DFT results

formula	symmetry	functional	remark	relative energy vs. I-4m2 ordering [meV per atom]
In2AlSb3	C2221	hybrid DFT (HSE06)	doubtful: it includes the strain energy of another functional's geometry	-4.980
magnesium zinc oxide (MgZn2O3)	C222, No. 21	DFT-PBE	-	-1.764
tin bismuth selenide (SnBi2Se4)	Fmmm, No. 69	PET-MAD-S 1.6 (machine-learned potential)	-	42.41
In3P2Sb	C222, No. 21	DFT-PBEsol	-	-0.639
PbSi2Ge3	C2221	DFT-PBE	-	-18.09
ScGeSbTe4	Cmme, No. 67	DFT-PBE	-	14.69
Hg3SeTe2	C222, No. 21	PET-OMat-S (machine-learned potential)	-	-0.963
Hf4CN2	I4/mmm, No. 139	DFT-PBE	doubtful: it includes the strain energy of another functional's geometry	-28.63
rubidium silver copper bromide (RbAgCuBr4)	P4/nmm, No. 129	DFT-PBE	doubtful: it includes the strain energy of another functional's geometry	25.24
titanium molybdenum nitride (TiMoN)	I4_1md, No. 109	DFT (r2SCAN)	doubtful: it includes the strain energy of another functional's geometry	-4.806
yttrium scandium indium nitride (Y2ScInN4)	Cccm, No. 66	DFT (r2SCAN)	-	-5.030
indium gallium nitride (InGa2N3)	C222_1, No. 20	DFT-PBEsol	-	-9.173
Al2BP3	C222	PBE+D3(BJ)	doubtful: it includes the strain energy of another functional's geometry	-40.55
Ga3P2As	C222, No. 21	DFT-PBEsol	-	-0.441
tin bismuth telluride (SnBi2Te4)	Cmme, No. 67	GFN1-xTB (tight binding)	-	17.86
HfZrTi2N4	Fmmm	LAK	doubtful: it includes the strain energy of another functional's geometry	6.512
indium gallium arsenide (InGa2As3)	C222, No. 21	GFN1-xTB (tight binding)	-	-7.231
Ga3As2Sb	C222_1, No. 20	PET-OMat-S (machine-learned potential)	-	-6.223
GeScInTe4	Cccm, No. 66	DFT-PBE	doubtful	-0.421
GeSc2Te4	Cccm, No. 66	PBE0	doubtful: it includes the strain energy of another functional's geometry	7.545
molybdenum manganese nitride (MoMnN)	C2/c, No. 15	PET-OMat-S (machine-learned potential)	-	-48.51
Pt3Ti3Ge2Si	C222, No. 21	DFT (r2SCAN)	doubtful: it includes the strain energy of another functional's geometry	-0.736
In3PAs2	C2221	BLYP	doubtful: it includes the strain energy of another functional's geometry	-1.450